DFT (r2SCAN) gives triclinic La6CoIn2N [P-1] a plasma frequency of 1.63 eV, an rms band velocity at the Fermi level of 2.36 ×10⁵ m/s, an electrical resistivity times electron MFP of 46.8 ×10⁻¹⁶ Ω m², an ω_p,min of 1.46 eV, a maximum plasma frequency of 1.73 eV and an electrical resistivity times electron mean free path (ρ·λ) for transport along the best axis of 42.1 ×10⁻¹⁶ Ω m².
DFT (r2SCAN) gives orthorhombic Ta2Ge [Pnma] a bulk modulus B of 210 GPa.
DFT (r2SCAN) gives rhombohedral Ba3Pt7Au2 [R-3m] an imaginary dielectric function ε_2 (interband only) at 3 eV of 12 and an imaginary dielectric function ε_2 (interband only) at 5 eV of 6.4.
DFT (r2SCAN) predicts that Sm3Si2O6Cl5 [C2/m] has a mean atomic volume of 20.4 A^3/atom.